Calculated properties

## tetragonal RuCaO₄ (space group I4₁/a, No. 88)
mTASK results
net spin moment: 0.0 μB/atom

## trigonal VTiZrS₆ (space group P3m1, No. 156)
rVV10 results
net spin moment: 0.1 μB/atom

## orthorhombic Cu₃BaO₄ (space group Cmmm, No. 65), +2% isotropic strain within the (010) plane
HSE results
remark: doubtful
net spin moment: 0.1 μB/atom

## rhombohedral BiOsBa₂O₆ (space group R3̄, No. 148), uniaxially strained by +0.75% along [11̄00]
r²SCAN results
remark: not the ground state
net spin moment: 0.3 μB/atom

## rhombohedral TiO₃ (space group R3̄m, No. 166)
HSE results
net spin moment: 0.5 μB/atom

## monoclinic Fe₂TlNaSe₄ (space group C2, No. 5), cell parameters taken from NaTlFe₂S₄
GGA-PBEsol results
net spin moment: 0.0 μB/atom

## orthorhombic ordered Mo₀.₅W₀.₅Fe₄ (space group Cmmm, No. 65)
LDA results
net spin moment: 1.7 μB/atom

## Y2Co2Te (space group P-6m2)
HSEsol results
net spin moment: 0.5 μB/atom